We ran r²SCAN on Rh2Zn2Ge (space group P4/mbm) and found that its rhodium electric field gradient (Vzz) is 5.26 ×10²¹ V/m², its EFG asymmetry (Rh) is 0.44, its zinc electric field gradient (Vzz) is 4.60 ×10²¹ V/m², its EFG asymmetry (Zn) is 0.96, its magnitude of e²qQ/h at the Zn site is 13.6 MHz and its highest-frequency Zn NQR line is 3.61 MHz.
When NiCo2Mn3(PO4)6 (space group #1) is calculated with r2SCAN+U, the nickel electric field gradient (Vzz) is 0.56 ×10²¹ V/m², the EFG asymmetry (Ni) is 0.08, the magnitude of e²qQ/h at the Ni site is 2.18 MHz and the highest-frequency Ni NQR line is 1.09 MHz.
We ran r2SCAN+U on GdCoTeO6 (space group P-31c) and found that its gadolinium electric field gradient (Vzz) is -13.2 ×10²¹ V/m², its EFG asymmetry (Gd) is 0.00, its magnitude of e²qQ/h at the Gd site is 405 MHz, its highest-frequency Gd NQR line is 202 MHz, its cobalt electric field gradient (Vzz) is -0.026 ×10²¹ V/m² and its EFG asymmetry (Co) is 0.00.
We ran r2SCAN+U on Mn2GeO4 (space group #62) and found that its germanium electric field gradient (Vzz) is 4.46 ×10²¹ V/m², its EFG asymmetry (Ge) is 0.99, its magnitude of e²qQ/h at the Ge site is 21.1 MHz and its highest-frequency Ge NQR line is 3.22 MHz.
When TaVB (space group #62) is calculated with r²SCAN, the tantalum electric field gradient (Vzz) is 7.01 ×10²¹ V/m², the EFG asymmetry (Ta) is 0.05, the magnitude of e²qQ/h at the Ta site is 537 MHz, the highest-frequency Ta NQR line is 115 MHz, the vanadium electric field gradient (Vzz) is 1.29 ×10²¹ V/m² and the EFG asymmetry (V) is 0.33.
We ran r2SCAN+rVV10 on Cs2PdBi2 (space group Cmcm) and found that its bismuth electric field gradient (Vzz) is 54.8 ×10²¹ V/m², its EFG asymmetry (Bi) is 0.02, its magnitude of e²qQ/h at the Bi site is 559 MHz and its highest-frequency Bi NQR line is 93.2 MHz.
We ran r²SCAN on PrFe4Sb12 (space group Im-3) and found that its praseodymium electric field gradient (Vzz) is 0.00 ×10²¹ V/m², its iron electric field gradient (Vzz) is 4.65 ×10²¹ V/m², its EFG asymmetry (Fe) is 0.00, its antimony electric field gradient (Vzz) is -17.6 ×10²¹ V/m², its EFG asymmetry (Sb) is 0.45 and its magnitude of e²qQ/h at the Sb site is 230 MHz.
When MgTi5S10 (space group P-1) is calculated with r²SCAN, the magnesium electric field gradient (Vzz) is -0.65 ×10²¹ V/m², the EFG asymmetry (Mg) is 0.16, the magnitude of e²qQ/h at the Mg site is 3.13 MHz and the highest-frequency Mg NQR line is 0.933 MHz.